HSE06 gives AlPd2La (space group R-3m, No. 166) a formation energy of -1.03 eV atom⁻¹.
TPSS gives Mg3CdO4 (space group P-4m2, No. 115) (remark: doubtful: it includes the strain energy of another functional's geometry) a formation energy of -2.24 eV atom⁻¹.